{"compound": "bare RuAl(110)", "system": "surface Ru atom (bonded to 6 Al and 4 Ru, and to O and C of the adsorbate; 0.1 Å above the adsorbate-free surface's top heavy atom; one of 2 alike) beside intact adsorbed CoCp(CO)2, coverage 1.00 per nm²", "method": "PBEsol ΔSCF on r2SCAN+rVV10 geometries", "remark": "its lab check passed, but had no case like this; its calibration, in a metal, may not carry over", "core-level Ru 3d5/2 binding energy (from the Fermi level, calibrated to one measured line) [eV]": 278.89}
{"compound": "clean Ru(0001)", "system": "surface Ru atom (bonded to 9 Ru, and to C of the adsorbate; level with the adsorbate-free surface's top heavy atom) beside intact adsorbed 3-hexyne, surface concentration Γ = 0.99 nm⁻²", "method": "r2SCAN ΔSCF on r2SCAN+rVV10 geometries", "remark": "its lab check passed, but had no case like this", "core-level Ru 3d5/2 binding energy (from the Fermi level, calibrated to one measured line) [eV]": 279.76, "core-level Ru 3d5/2 binding-energy shift (relative to the substrate's own line) [eV]": -0.23, "initial-state part of the Ru 3d5/2 shift (relative to the substrate's own line) [eV]": -0.16, "final-state (screening) part of the Ru 3d5/2 shift (relative to the substrate's own line) [eV]": -0.07}